FeScZr2, slab model of the (001) surface, about 8 Å thick (on the ordered crystal's own axes), with Ru for the outermost Fe by PBEsol => mean nearest-neighbour distance 2.487 Å, vertical distance between the top and bottom atoms 7.518 Å, nearest-neighbour distance from a substitution site to the rest of the slab 2.524 Å
indium orthotantalate(001) surface (C2/m), 19.9 Å film by HSE06 => mean nearest-neighbour distance 1.933 Å, distance between the top and bottom atomic planes of the slab 19.90 Å, minimum interatomic distance 1.709 Å
LaPdNiSb2 (P4/nmm), (100) surface, 4.6 Å film by r²SCAN => mean nearest-neighbour distance 2.651 Å, distance between the top and bottom atomic planes of the slab 2.991 Å, minimum interatomic distance 2.536 Å
Ti2V4W3 (P-3m1), (0001) surface, 8.0 Å film by r²SCAN => mean nearest-neighbour distance 2.470 Å, distance between the top and bottom atomic planes of the slab 6.420 Å, minimum interatomic distance 2.347 Å